{"compound": "rhombohedral ordered InP0.5Sb0.5", "space_group": "R3m", "method": "DFT-HSE06", "bulk modulus K [GPa]": 53}
{"compound": "NiFe2ZnN", "space_group": "P4/mmm", "method": "DFT-PBEsol", "bulk modulus K [GPa]": 197}
{"compound": "AgAuIn4", "space_group": "P4/mmm", "method": "DFT-r2SCAN", "bulk modulus K [GPa]": 60}
{"compound": "HfZrCo2Zn", "space_group": "Imm2", "method": "DFT-HSE06", "bulk modulus K [GPa]": 157}
{"compound": "hexagonal Al3 Li2 Ni1 Y3", "space_group": "P-62m", "method": "MACE-MPA-0 (machine-learned potential)", "bulk modulus K [GPa]": 52}
{"compound": "Ra2ZnF6", "space_group": "P-3m1", "method": "DFT-PBEsol", "bulk modulus K [GPa]": 74}
{"compound": "tetragonal Ag2 Cu1 Ge1 Te4", "space_group": "I-42m", "method": "PET-OMat-S (machine-learned potential)", "bulk modulus K [GPa]": 44}
{"compound": "tetragonal Al1 Fe1 Hf1 Mo1", "space_group": "P4mm", "method": "SevenNet-0 (machine-learned potential)", "bulk modulus K [GPa]": 155}